First-principles data

formula; space group; system; functional; IP [eV]
Sn4Se3S; Pm; (100) surface, ending in Sn over Se, from the bulk band edges; HSE06; 4.6
BaMg2Sb2; P-3m1; (10-10) surface, ending in half a plane of Ba over MgSb, from the bulk band edges; r²SCAN+rVV10; 3.1